{"compound": "WSb2F", "space_group": "P-1", "method": "r2SCAN+rVV10", "formation energy from the elements [eV atom⁻¹]": -0.74}
{"compound": "Cu3Zn2O5", "space_group": "P2/m", "method": "r2SCAN meta-GGA", "remark": "the magnetic order is undecided", "maximum atomic magnetic moment μ_max [μ_B]": 0.60, "volume magnetization μ0M [T]": 0.11, "energy gain of the FM state over the most stable alternative spin configuration [meV per magnetic atom]": -45}
{"compound": "Sc2Te3", "space_group": "R-3", "method": "r2SCAN+rVV10", "net magnetization [μB per atom]": 0.00}
{"compound": "Zn3SnO5", "space_group": "P63/mmc", "system": "without spin polarization", "method": "r2SCAN meta-GGA", "cell volume per atom [A^3/atom]": 12.1}
{"compound": "GaHf2O4", "space_group": "P21/c", "method": "r2SCAN meta-GGA", "formation energy from the elements [eV atom⁻¹]": -3.15}
{"compound": "MnCo3", "space_group": "Pm-3m", "method": "DFT (PBEsol)", "formation energy from the elements [eV atom⁻¹]": 0.04}
{"compound": "Sc5C2", "space_group": "P21/m", "method": "r2SCAN meta-GGA", "remark": "the magnetic order is undecided", "net magnetization [μB per atom]": 0.00}
{"compound": "LiMnCrO4", "space_group": "P3121", "method": "r2SCAN+U", "cell volume per atom [A^3/atom]": 9.8}
{"compound": "ordered Ba1.5Sr0.5YSbO6", "space_group": "R3", "method": "HSE06 hybrid DFT", "net magnetization [μB per atom]": 0.00}
{"compound": "MgCr2As2", "space_group": "P42/nmc", "method": "r2SCAN+rVV10", "remark": "the crystal is unstable", "−ΔE_rxn for O2 uptake [eV per molecule]": 12.99}
{"compound": "HfFeZn2", "space_group": "Pnma", "method": "r2SCAN meta-GGA", "volumetric mass density [g/cc]": 10.07, "energy relative to competing phases [meV per atom]": 24, "cohesion energy [eV atom⁻¹]": 3.70, "density of states at the Fermi level [per eV per atom]": 0.45}
{"compound": "ordered Zr0.5Ti0.5CrGe", "space_group": "I4mm", "method": "r2SCAN meta-GGA", "net magnetization [μB per atom]": 0.00}
{"compound": "Na2Li2Mn2P2S", "space_group": "I4mm", "method": "derived from the RPA on the spins' coupling (on r2SCAN+U's orbitals)", "energy gain of the best antiparallel spin arrangement over parallel alignment in the random phase approximation [meV per magnetic atom]": 471}
{"compound": "AgTiO2", "space_group": "Cmc21", "method": "r2SCAN+U", "formation energy from the elements [eV atom⁻¹]": -2.44}
{"compound": "BeAl2Ge2As4", "space_group": "C2", "method": "r2SCAN+rVV10", "cell volume per atom [A^3/atom]": 21.4}
{"compound": "MnRh3Sb4", "space_group": "P21/m", "method": "r2SCAN+rVV10", "volumetric mass density [g/cc]": 8.91, "energy relative to competing phases [meV per atom]": 88, "cohesion energy [eV atom⁻¹]": 4.44, "density of states at the Fermi level [per eV per atom]": 0.33}